Calculated properties

Na2BiSbO6 [R3]
functional: PBE
ε(0): 9.5